Calculated properties

Compound & Symmetry & Functional & Remark & Total magnetic moment per atom [μB/atom] \\
\hline
LiSb2Te4 & No. 160 & r²SCAN & - & 0.0 \\
CdRh2Se4 & No. 227 & r²SCAN & - & 0.0 \\
PtBe & P4/mmm & GGA-PBE & - & 0.0 \\
ZrIr3Pt2Al2 & P4/mmm & r²SCAN & - & 0.0 \\
Ni31Ge6Si6 & No. 150 & GGA-PBEsol & - & 0.0 \\
alpha-NaOH & No. 63 & r²SCAN & - & 0.0 \\
Hg2TiO4 & No. 70 & r²SCAN+rVV10 & - & 0.0 \\
Cs4Mo3O10(OH)2 & No. 2 & r²SCAN & - & 0.0 \\
KBF4 & No. 11 & r²SCAN & - & 0.0 \\
Co(CN)3 & Fm-3m & r²SCAN+rVV10 & - & 0.0 \\
Th2Os2Pb & No. 65 & r²SCAN & - & 0.0 \\
Sc2Pd2Pb & No. 127 & GGA-PBEsol & - & 0.0 \\
Ir2InP2 & I4/mmm & r²SCAN+rVV10 & - & 0.0 \\
MgAl2S4 & No. 82 & r²SCAN & - & 0.0 \\
Cd3TeO6 & R-3 & r²SCAN & - & 0.0 \\
Ho3Ni3C2 & No. 44 & r²SCAN & 4f moments left out & 0.0 \\
Ba4ZnN3F & No. 107 & r²SCAN+rVV10 & - & 0.0 \\
W5Zn2C4 & R3m & r²SCAN & - & 0.0 \\
wittichenite (BiCu3S3) & - & r²SCAN+rVV10 & - & 0.0 \\
LiAu(IO3)4 & No. 5 & r²SCAN & - & 0.0 \\
KGeCl3 & No. 33 & r²SCAN+rVV10 & - & 0.0 \\
LiBa2TcO6 & No. 225 & r²SCAN+rVV10 & - & 0.0 \\
NiS2 & No. 227 & r²SCAN+rVV10 & - & 0.0 \\
LaMgAlS4 & Ama2 & GGA-PBEsol & - & 0.0 \\
CsAlW2O8 & P-3m1 & r²SCAN & - & 0.0 \\
K2ThP2 & P-3m1 & r²SCAN & - & 0.0 \\
zincblende BeTe & - & r²SCAN+rVV10 & - & 0.0 \\
Ta4Hg2C3 & No. 164 & r²SCAN & - & 0.0 \\
CaAcSi2 & No. 59 & r²SCAN & the magnetic order is undecided & 0.1 \\
Pb5Sn4Te10 & No. 12 & r²SCAN & - & 0.0 \\
BaCd2Sb2 & P-3m1 & r²SCAN+rVV10 & - & 0.0 \\
TlI & Cmcm & r²SCAN+rVV10 & - & 0.0 \\